Simulation summary

MgO (magnesium oxide) in Fm3̄m, No. 225, Mg recoil, individual trajectory, 184-atom cell, T = 0 K, struck atom bound to 6 O atoms and given 67.5 eV of kinetic energy, directed about 3° from [111] and 52° from the direction of a bonding partner, O atom 3.6 Å forward along the recoil axis at a lateral offset of 0.2 Å
functional: RPBE on r²SCAN geometries
remark: not checked against measurements
stored energy of the relaxed damage: 9.80 eV

AlN (aluminum nitride) in P6₃mc, No. 186, N recoil, wurtzite phase, primary knock-on atom with 4 Al nearest neighbors, 192-atom simulation cell, T = 0 K, initial velocity toward one of them ~3° off the bond, 3° from the vector to a nearest neighbor and 71° from the c-axis, aimed 0.1 Å wide of the Al atom 1.9 Å ahead, one 39.1 eV recoil event
functional: r²SCAN
remark: not checked against measurements
stored energy of the relaxed damage: 11.66 eV

Al2O3, recoiling Al atom, corundum structure, bonded to 6 O, 190-atom cell at 0 K, kicked about 3° off [11-20], 29° from pointing at a bonded neighbour, on a line that passes 0.2 Å from the Al atom 4.8 Å ahead
functional: r²SCAN molecular dynamics
remark: not checked against measurements
stored energy of the relaxed damage for a recoil energy of 42.8 eV: 6.00 eV

SiC (silicon carbide) in F4̄3m, No. 216, C recoil, individual trajectory, 184-atom cell, T = 0 K, struck atom bound to 4 Si atoms and given 46.9 eV of kinetic energy, directed about 3° from [1̄1̄1̄] and 3° from the direction of a bonding partner, Si atom 1.9 Å forward along the recoil axis at a lateral offset of 0.1 Å
functional: RPBE on r²SCAN geometries
remark: not checked against measurements
stored energy of the relaxed damage: 14.06 eV

Si₃N₄ (silicon nitride), Si recoil, β-Si3N4 structure, bonded to 4 N, 182-atom cell at 0 K, kicked along [0.18 -0.36 0.18 -1], 49° from pointing at a bonded neighbour, on a line that passes 0.8 Å from the Si atom 4.1 Å ahead
functional: r²SCAN molecular dynamics
remark: not checked against measurements
stored energy of the relaxed damage for a recoil energy of 67.5 eV: 9.49 eV
stored energy of the relaxed damage for a recoil energy of 74 eV: 12.15 eV

SiGe in F4̄3m, No. 216, Ge recoil, 144-atom simulation box at 0 K, individual trajectory at recoil energy 17.2 eV, 4 bonded Si neighbours, impulse along [-0.08 -1 -0.75] at 33° to the direction towards one of them, Ge atom 3.9 Å forward along the recoil axis and 0.6 Å off it
functional: r²SCAN
remark: not checked against measurements
stored energy of the relaxed damage: 3.00 eV

C (carbon) in Fd3̄m, No. 227, C recoil, single 42.8 eV recoil along [-1 -0.32 -0.49] in a 184-atom cell at 0 K, 4-fold C coordination, launched 54° from the vector to a bonded neighbour, initial line of flight passing 0.4 Å from the C atom 2.9 Å ahead
functional: HSE06 on r²SCAN geometries
remark: not checked against measurements; run without spin, though a magnetic state lies lower
stored energy of the relaxed damage: 21.40 eV

Ge (germanium) in Fd3̄m, No. 227, Ge recoil, single 14.3 eV recoil along [-1 -0.32 -0.49] in a 144-atom cell at 0 K, 4-fold Ge coordination, launched 54° from the vector to a bonded neighbour, initial line of flight passing 0.6 Å from the Ge atom 4.7 Å ahead
functional: RPBE on r²SCAN geometries
remark: not checked against measurements
stored energy of the relaxed damage: 4.44 eV

HfO2, recoiling O atom, monoclinic baddeleyite structure, axes a < b < c, β = 99°, bonded to 4 Hf, 192-atom cell at 0 K, kicked about 3° off [-100], 43° from pointing at a bonded neighbour, on a line that passes 1.2 Å from the O atom 2.2 Å ahead, one trajectory after a recoil of 20.6 eV
functional: r²SCAN
remark: not checked against measurements
stored energy of the relaxed damage: 5.26 eV

GaAs (gallium arsenide) in F4̄3m, No. 216, As recoil, 144-atom simulation box at 0 K, individual trajectory at recoil energy 14.3 eV, 4 bonded Ga neighbours, impulse along [0.75 0.4 1] at 54° to the direction towards one of them, As atom 3.8 Å forward along the recoil axis and 1.3 Å off it
functional: RPBE on r²SCAN geometries
remark: not checked against measurements
stored energy of the relaxed damage: 2.40 eV